methylated amorphous SiO2 (a model of SiOCH), with 2.8 Si-CH3 and 1.4 OH per nm², reaction O-H* + SiH3(nBu) → O-SiH2(nBu)* + H2 (SiH3(nBu) = butylsilane), 1.45 nm² cell | rev-vdW-DF2//r2SCAN+rVV10 (remark: not checked against measurements; one patch of a glass that a learned potential made; the slab may have a lower form) | energy of the adsorbed products relative to the separated reactants: -1.32 eV | ΔE$_{rxn}$ (separated reactants → separated products): -1.26 eV | desorption energy E$_{des}$ of the gas-phase product: 0.06 eV
polar orthorhombic (Pca21) HfO2 with La on 6.25% of the cation sites and compensating vacancies on 1.56% of the O sites, (001) film at -3% biaxial strain, one quasi-random Hf30La2O63 cell, single domain, axis 1 the long one and 3 along the polarization as counted from fluorite | r²SCAN (remark: not checked against measurements) | elastic stiffness constant C$_{11}$: 435 GPa | elastic stiffness constant C$_{22}$: 372 GPa | elastic stiffness constant C$_{33}$: 405 GPa | elastic stiffness constant C$_{23}$: 163 GPa | elastic stiffness constant C$_{13}$: 153 GPa | elastic stiffness constant C$_{12}$: 190 GPa
CuAl$_2$ (copper dialuminide) in I4/mcm, No. 140, unsupported (110) film with a thickness of 2.26 nm, made, 21 atomic layers, both faces Al-terminated and cut 1.35 Å above the next Al layer, 300 K, current along [001] | RPBE on rescaled r2SCAN geometries (remark: not checked against measurements) | ballistic electrical conductance per unit width with a rigid -0.2 eV shift of the Fermi level: 24.3 G₀/nm | ballistic electrical conductance per unit width with a rigid -0.1 eV shift of the Fermi level: 24.8 G₀/nm | ballistic electrical conductance per unit width with a rigid +0.1 eV shift of the Fermi level: 23.4 G₀/nm | ballistic electrical conductance per unit width with a rigid +0.2 eV shift of the Fermi level: 23.8 G₀/nm
polar orthorhombic (Pca21) Hf0.5Zr0.5O2 with Ti on 6.25% of the cation sites, stress-free, one quasi-random Hf15Zr15Ti2O64 cell | r²SCAN (remark: not checked against measurements) | mean optical dielectric constant: 4.99
60°-aligned WSe$_2$ (bottom)/MoSe$_2$ (top) heterobilayer with stacking order AbA-CbC, sites lettered from the bottom, anions in capitals, strained to a common lattice | LDA (remark: not checked against measurements) | total energy relative to the AbA BaB configuration: 36.03 meV per unit cell | vertical distance between the nearest atomic planes of adjacent layers: 3.206 Å | out-of-plane potential difference (top minus bottom, in vacuum): -41.5 mV | rigid-layer shear (C) mode frequency: 10.7 cm^-1 | layer-breathing mode (LBM) frequency for rigid layers: 23.4 cm^-1
amorphous InGaZnO4 with 6.9 OH per nm², Cl atom (in Cl3Ti; bonded to Ti; one of 2 alike) of the adsorbed product of the step O-H* + TiCl4 → O-TiCl3* + HCl, coverage 0.86 per nm² | PBEsol ΔSCF on r2SCAN+rVV10 geometries (remark: its lab check passed, but had no case like this; one small patch, and a learned potential made the glass; the surface is metastable, as it has a lower form; the product may have lower forms) | chlorine 2p3/2 ionisation energy referred to the adsorbate-free surface's vacuum level after calibration against a single measured line: 203.41 eV
Ga$_{0.75}$Sc$_{0.25}$N:Gd (16.7 cat%), layered hexagonal structure with the layers fixed flat, stress-free, one quasi-random Ga28Sc12Gd8N48 cell | HSE06 on r2SCAN+rVV10 geometries (remark: not checked against measurements; 4f levels left out) | valence band offset relative to the wurtzite phase (anion-aligned): 0.85 eV | ΔCBM vs. wurtzite, anion alignment: -0.14 eV
a-InGaO (In:Ga = 1:1), O atom (neighbours Ga at 1.83 Å (which has 3 O), In at 2.35 Å (7 O), In at 2.38 Å (7 O), In at 2.45 Å (6 O); 2.94 Å from the defect) at an O vacancy (charge +1; the missing O was bonded to 1 In and 2 Ga; nearest metals Ga at 1.7 Å, Ga at 1.8 Å, In at 2.5 Å, In at 3.5 Å and In at 3.8 Å) | r²SCAN (remark: a learned potential made the glass; this form is never the stable one in HSE06) | integrated s spin density within the atom's PAW sphere: 0.005 electrons | n$_p$↑ − n$_p$↓ within the atomic PAW sphere: 0.115 electrons
diamond (carbon), substitutional Be dopant (BeC), net spin 2 μB at charge 0 and 1 μB at charge -1 | HSE06 (remark: the spin is unsure) | (-/0) level relative to the valence band maximum: 1.05 eV | (-/0) level's depth below the conduction band minimum: 4.24 eV
clean platinum (111) surface, MoO2Cl2 adsorbed on a full inhibitor layer of acetylacetone (enol) (bound by Hacac → C5H7O2* + ½ H2; 2.4 per nm²), 1.67 nm² cell | rev-vdW-DF2//r2SCAN+rVV10 (remark: not checked against measurements) | energy of molecular adsorption, with negative values meaning bound: -0.61 eV
P on Se's site in free-standing monolayer 1T-PtSe2 | dielectric-dependent range-separated hybrid r2SCAN | q at E$_F$ = E$_{VBM}$ + E$_g$/2: 0.00 e | maximum stable charge state: 1 e | lower end of the range of stable charges: -1 e
amorphous organosilicate dielectric (SiCOH) containing one -CH3 group per silicon atom (simulated as Si$_{22}$C$_{22}$O$_{33}$H$_{66}$), reaction Si-O + HBr → Si-Br + H-O of one molecule with one Si-O bond, at one 1.64 Å bond picked for a low transition state, with the attacked Si bonded to O at 1.62, O at 1.64, O at 1.65 and C at 1.84 Å, and the leaving O to 2 Si at an angle of 127° to the bond | rev-vdW-DF2 on r2SCAN+rVV10 geometries (remark: the same calculation in r2SCAN+rVV10 missed its lab check on reaction energies; the glass is a bond-switching model) | energy of reaction from the separated gas molecule and glass, negative when energetically favored: 0.14 eV
(Zn, Ta)-codoped w-GaN with Zn on 33.3% and Ta on 16.7% of cation sites, stress-free, one quasi-random Ga24Zn16Ta8N48 cell | PBEsol (remark: the same calculation in r2SCAN+rVV10 missed its lab check) | ε$_∞$ perpendicular to c: 6.98 | optical dielectric constant along the c-axis: 7.38
a free-standing (0001) film of 5 cation layers cut from layered hexagonal (P63/mmc) ZnO, indexed on a 3.4 × 3.4 × 4.4 Å cell, bare | r2SCAN+rVV10 (remark: not checked against measurements; the k-mesh can miss a band edge) | depth of the bulk conduction band minimum below the mean vacuum level of the two faces: 4.27 eV
fluorinated α-Al2O3(0001), with 15.3 bridging F per nm², recoil ejection of AlF from the surface, kick along the outward normal to the group AlF as a whole with ligands that it shared with its neighbours, which has 3 Al-O, 2 Al-F and 1 F-Al bonds to the surface and whose Al lies 0.84 Å below the highest atom, 1.37 nm² cell at 0 K, one trajectory after a recoil of 7.416 eV | r2SCAN molecular dynamics (remark: may be off, as the trajectory didn't conserve energy well) | normal kinetic energy of AlF at 154.67 fs: 0.21 eV
4H-SiC(000$\bar{1}$) (rest of the surface covered with H), reaction SiH2Cl* + H* → SiH2* + HCl(g) (elimination from an adsorbed fragment; the group's Cl leaves with the other site's H, and its Si atom bonds to that site) at two neighbouring top atoms (C-SiH2Cl and C-H), 0.98 nm² cell | r2SCAN+rVV10 (remark: so low a frequency is only rough) | saddle-point imaginary-mode frequency (lower bound): 132 cm^-1
Si–F bond scission by OH⁻(aq) in the Si(SiH$_3$)$_3$–F cluster representing a halogen-etched Si surface, 6 further explicit waters, etchant at 1 mol/L, associative path | r2SCAN-D4/SMD//B3LYP-D4 (remark: this method missed its lab check) | ΔG(separated reactants → reactant complex) at 25 °C: 23.9 kJ mol⁻¹ | ΔG(separated reactants → intermediate adduct) at 25 °C: -5.7 kJ mol⁻¹ | ΔG of TS2 vs. separated reactants (Si–F cleavage, 25 °C): -8.6 kJ mol⁻¹ | relative Gibbs energy of the post-reaction complex (25 °C, separated reactants as zero): -33.5 kJ mol⁻¹
bond scission in adsorbed SiH$_2$F$_2$ yielding SiHF$_2$* + H* on the Ni/Si termination of NiSi(010) (Miller indices for b < a < c) | rev-vdW-DF2 | transition-state Si–H bond length for the bond being broken: 2.26 Å | magnitude of the TS imaginary frequency with the slab atoms held fixed: 448 cm^-1 | net Bader charge of the adsorbate at the transition state: -0.09 e | zero-point energy correction to the forward activation energy: -0.06 eV
gas-phase dissociative electron attachment e⁻ + Ir(acac)2 → Ir(acac) + acac⁻, acac: acetylacetonato | PBE0-D3(BJ)//ωB97X-D3(BJ) (remark: not checked against measurements) | 0 K thermochemical threshold energy: 2.34 eV
gaseous SiCpF, name: (cyclopentadienyl)fluorosilicon | ωB97M-V without VV10//ωB97X-D3(BJ) (remark: not checked against measurements) | static isotropic electronic polarizability α$_{iso}$: 12.5 Å^3
surface step CH$_3$C(O)O* + O* → CH$_2$C(O)O* + OH* on the (111) face of molybdenum | harmonic transition-state theory on rev-vdW-DF2 (remark: this method missed its lab check on barriers) | log10 of the site-normalized forward rate constant in s⁻¹ at unit coverages, 200 °C: 6.1 | log10 of the site-normalized forward rate constant in s⁻¹ at unit coverages, 300 °C: 7.0 | log10 of the site-normalized forward rate constant in s⁻¹ at unit coverages, 400 °C: 7.7 | log₁₀(k_−1/s⁻¹), reverse step, per site with θ = 1 for each reacting adsorbate, T = 300 °C: 9.7
clean tungsten (110) surface, reaction Hf(MeCp)2Me2 → HfC13H15* + H* + H* + CH3* (in which further bonds part too; Hf(MeCp)2Me2 = dimethylbis(methylcyclopentadienyl)hafnium), 1.13 nm² cell | RPBE//r2SCAN+rVV10 (remark: r2SCAN+rVV10 missed its lab check on barriers; a higher saddle may lie on the way; crowded by its periodic images; other bonds change too) | energy of the transition state with respect to the separated reactants: 0.84 eV
tetragonal HfO$_2$ in P42/nmc with Y at 6.25% and Ti at 3.12% of the cation sites and O vacancies at 1.56% of the O sites for charge neutrality, stress-free, one quasi-random Hf29Y2TiO63 cell | LDA (remark: not checked against measurements) | mean optical dielectric constant: 5.19
the gas-phase protolysis MoO2Br2 + (CH3)3CNH2 → MoO2((CH3)3CNH)Br + HBr | transition-state theory with Eckart tunneling on ωB97M-V//ωB97X-D3(BJ) (remark: this method missed its lab check on rates) | base-10 logarithm of the high-pressure-limit probability of reaction per collision at 100 °C: -11.3 | base-10 logarithm of the high-pressure-limit probability of reaction per collision at 200 °C: -10.3 | base-10 logarithm of the high-pressure-limit probability of reaction per collision at 300 °C: -9.6 | base-10 logarithm of the high-pressure-limit probability of reaction per collision at 400 °C: -9.1
a-HfO$_2$ with a surface OH coverage of 6.7 per nm², reaction HfCp2Me2 → Hf(C5H5)2Me* + Me* (HfCp2Me2 = bis(cyclopentadienyl)dimethylhafnium), 1.19 nm² cell | r2SCAN+rVV10 (remark: one patch of a glass that a learned potential made) | d$_{TS}$(Hf–O) of the bond formed in the reaction: 2.34 Å | d$_{TS}$(C–Hf) of the bond formed in the reaction: 2.52 Å | d$_{TS}$(Hf–C) of the bond cleaved in the reaction: 2.72 Å | minimum possible magnitude of the transition state's imaginary frequency: 341 cm^-1
Ge + O dissociation channel of the isolated GeO molecule | PBE0-D3(BJ)//ωB97X-D3(BJ) (remark: not checked against measurements; an atom's spin-orbit lowering may be too small) | bond dissociation energy D_0: 6.46 eV
aqueous complex formation ([Mg(H$_2$O)$_6$]^2+ + NO$_3$^- = [Mg(NO$_3$)(H$_2$O)$_5$]^+ + H$_2$O), ligand, in any protonation state: nitrate | ωB97M-V/SMD//B3LYP-D4 with no outer waters (remark: this method missed its lab check; the method's mean absolute error on like measurements is 8.1 log units) | log₁₀ K$_{bind}$ (25 °C): 0.5 | ΔG° of reaction at 25 °C: -2.8 kJ mol⁻¹
amorphous As2Se3, reaction As-As + H2O → As-OH + H-As of one molecule with one As-As bond, at one 2.55 Å bond picked as typical, with the attacked As bonded to 2 Se and 1 As, and the leaving As to 2 Se and 1 As at angles of 101° and 103° to the bond | rev-vdW-DF2 on r2SCAN+rVV10 geometries (remark: not checked against measurements; a learned potential made the glass) | E(pre-reaction complex) − E(empty glass) − E(free molecule): -0.61 eV
zinc-blende gallium(III) arsenide, N in an interstitial position ($\mathrm{N_{i}}$), charge 0, spin 1/2, about C2v symmetry, nucleus: Ga with 4 As at 2.41 to 2.44 Å, 2.41 Å from the atom with the most spin, mean of 2 alike | PBEsol on HSE06 geometries (remark: the isotropic part lacks core polarization) | ⁶⁹Ga isotropic hyperfine coupling: -32.8 MHz | Ga-69 dipolar hyperfine constant A$_{dip}$ (A∥ = A$_{iso}$ + 2A_dip): -1.59 MHz
Os (osmium) in P6$_3$/mmc, No. 194, unsupported nanowire of diameter 1.23 nm with its axis along [2$\bar{1}$$\bar{1}$0], made, 23 atoms per repeat | r²SCAN (remark: magnetic here, unlike the bulk, perhaps spuriously; functionals differ widely on its moments; its moments gain little, and may vanish with more k-points) | density of states at the Fermi level: 0.923 states/(eV atom)
RuO(OH)$_2$ + O⁻ channel of DEA to gaseous RuO$_2$(OH)$_2$ | CCSD(T)//ωB97X-D3(BJ) (remark: not checked against measurements; some of this molecule's thresholds have a large triples correction; a ground state's spin is unsure) | 0 K thermochemical threshold energy: 3.00 eV
(Ca, Hf)-codoped w-Al$_{0.75}$Sc$_{0.25}$N with Ca on 2.08% and Hf on 2.08% of cation sites, stress-free, one quasi-random Al34Sc12HfCaN48 cell, lowest unconstrained path found for polarization reversal in 48 formula units | r2SCAN+rVV10 | transition-state cell volume normalised by the number of cation sites: 23.21 Å^3 | ratio of lattice constants c/a at the transition state: 1.549 | calculated E$_{gap}$ (at the transition state): 3.4 eV